Computed values

single gas-phase pair of neutral P and Sr atoms, lowest electronic state found, positive if the Sr end is positive; scalar-relativistic r²SCAN; dipole moment (1.1 Å apart): 3.13 D; dipole moment (1.2 Å apart): 1.11 D; dipole moment (1.3 Å apart): 1.39 D; dipole moment (1.4 Å apart): 1.43 D; dipole moment (1.5 Å apart): 1.02 D; dipole moment (1.6 Å apart): 0.24 D
gaseous CoCl2(tmeda), name: dichloro(tetramethylethylenediamine)cobalt; ωB97M-V without VV10//ωB97X-D3(BJ); dipole moment: 8.50 D
gaseous Ti(NH2)(OMe)3; PBE0-D3(BJ); dipole moment: 0.88 D; HOMO energy: -7.05 eV; computed HOMO-LUMO gap: 6.40 eV; zero-point energy: 392.8 kJ/mol; standard entropy at 298 K: 493 J/(mol K); harmonic wavenumber of the strongest infrared band: 1194 cm-1
gaseous YH2, name: yttrium dihydride; ωB97M-V without VV10//ωB97X-D3(BJ); dipole moment: 2.82 D
single gas-phase pair of neutral Na and Au atoms, lowest electronic state found, positive if the Au end is positive; scalar-relativistic r²SCAN; dipole moment (0.25 Å apart): -2.19 D; dipole moment (0.3 Å apart): -2.81 D; dipole moment (0.35 Å apart): -2.77 D; dipole moment (0.4 Å apart): 0.00 D; dipole moment (0.45 Å apart): 0.54 D; dipole moment (0.5 Å apart): 1.64 D
gaseous [ZnEt2]2; PBE0-D3(BJ); dipole moment: 0.22 D; HOMO energy: -6.61 eV; computed HOMO-LUMO gap: 6.06 eV; zero-point energy: 678.7 kJ/mol; standard entropy at 298 K: 575 J/(mol K); harmonic wavenumber of the strongest infrared band: 3021 cm-1
gaseous [InH2(SMe)]2; PBE0-D3(BJ); dipole moment: 0.03 D; HOMO energy: -7.21 eV; computed HOMO-LUMO gap: 6.40 eV; zero-point energy: 272.8 kJ/mol; standard entropy at 298 K: 475 J/(mol K); harmonic wavenumber of the strongest infrared band: 1837 cm-1
gaseous [Pb(NMe2)2]2; PBE0-D3(BJ); dipole moment: 0.42 D; HOMO energy: -5.24 eV; computed HOMO-LUMO gap: 4.28 eV; zero-point energy: 854.6 kJ/mol; standard entropy at 298 K: 660 J/(mol K); harmonic wavenumber of the strongest infrared band: 2913 cm-1
single gas-phase pair of neutral Te and Pb atoms, lowest electronic state found, positive if the Pb end is positive; scalar-relativistic r²SCAN; dipole moment (0.9 Å apart): -0.39 D; dipole moment (1 Å apart): -0.92 D; dipole moment (1.1 Å apart): -1.19 D; dipole moment (1.2 Å apart): -1.20 D; dipole moment (1.3 Å apart): -1.10 D; dipole moment (1.4 Å apart): -0.98 D
gaseous Ru(acac)Cl(CO)2, acac: acetylacetonate; ωB97X-D3(BJ); dipole moment: 6.25 D
single gas-phase pair of neutral Al and Cl atoms, lowest electronic state found, positive if the Cl end is positive; scalar-relativistic r²SCAN; dipole moment (0.9 Å apart): 2.67 D; dipole moment (1 Å apart): 2.67 D; dipole moment (1.1 Å apart): 2.62 D; dipole moment (1.2 Å apart): 2.57 D; dipole moment (1.3 Å apart): 2.47 D; dipole moment (1.4 Å apart): 2.29 D
gaseous Rh(CO)2, name: dicarbonylrhodium; ωB97M-V without VV10//ωB97X-D3(BJ); dipole moment: 2.61 D
gaseous GeCl3(NHEt); PBE0-D3(BJ); dipole moment: 2.81 D; HOMO energy: -7.78 eV; computed HOMO-LUMO gap: 6.24 eV; zero-point energy: 229.3 kJ/mol; standard entropy at 298 K: 432 J/(mol K); harmonic wavenumber of the strongest infrared band: 1141 cm-1
gaseous Zn(OH)2, name: dihydroxozinc; ωB97M-V without VV10//ωB97X-D3(BJ); dipole moment: 1.84 D
gaseous Ti(C5Me5)(OtBu)3; PBE0-D3(BJ); dipole moment: 0.26 D; HOMO energy: -5.79 eV; computed HOMO-LUMO gap: 5.30 eV; zero-point energy: 1576.5 kJ/mol; standard entropy at 298 K: 859 J/(mol K); harmonic wavenumber of the strongest infrared band: 1034 cm-1
gaseous WF4Cl2, name: dichlorotetrafluorotungsten; ωB97M-V without VV10//ωB97X-D3(BJ); dipole moment: 0.00 D
gaseous BF(NH2), name: amidofluoroboron; ωB97M-V without VV10//ωB97X-D3(BJ); dipole moment: 2.49 D
gaseous [Ga(nPr)3]2; PBE0-D3(BJ); dipole moment: 0.02 D; HOMO energy: -6.79 eV; computed HOMO-LUMO gap: 6.46 eV; zero-point energy: 1473.2 kJ/mol; standard entropy at 298 K: 842 J/(mol K); harmonic wavenumber of the strongest infrared band: 3113 cm-1
gaseous Hf(C5Me5)(C7H15N2)(Me)2 (C7H15N2 has SMILES CCN=C[N-]C(C)(C)C), from the crystal with space group P21/c, 4 formula units per primitive cell, hypothetical packing copied from the Zr analogue, an ordered model of a disordered crystal; rev-vdW-DF2; dipole moment: 2.61 D; mean Hf-N bond length: 2.269 Å; mean Hf-C bond length: 2.436 Å
gaseous CH3BCl5NSi (SMILES CN(B(Cl)Cl)[Si](Cl)(Cl)Cl), from the crystal with space group P21/m, 2 formula units per primitive cell; rev-vdW-DF2; dipole moment: 1.91 D; lowest harmonic wavenumber: 38 cm-1; mean B-Cl bond length: 1.766 Å; mean Si-Cl bond length: 2.041 Å; mean B-N bond length: 1.416 Å; mean Si-N bond length: 1.751 Å
gaseous Mg(NH2)(OtBu), name: amido(tert-butoxo)magnesium; ωB97M-V without VV10//ωB97X-D3(BJ); dipole moment: 0.47 D
an isolated pair of neutral Rb and Ru atoms, lowest electronic state found, positive if the Ru end is positive; scalar-relativistic r²SCAN; dipole moment (1.3 Å apart): 0.47 D; dipole moment (1.4 Å apart): 0.15 D; dipole moment (1.5 Å apart): 0.05 D; dipole moment (1.6 Å apart): -0.54 D; dipole moment (1.8 Å apart): -1.84 D; dipole moment (2 Å apart): -3.18 D
gaseous MoCl2(NH2), name: amidodichloromolybdenum; ωB97M-V without VV10//ωB97X-D3(BJ); dipole moment: 3.54 D
gaseous CaCp2; PBE0-D3(BJ); dipole moment: 0.06 D; HOMO energy: -6.33 eV; computed HOMO-LUMO gap: 5.65 eV; zero-point energy: 436.7 kJ/mol; standard entropy at 298 K: 405 J/(mol K); harmonic wavenumber of the strongest infrared band: 780 cm-1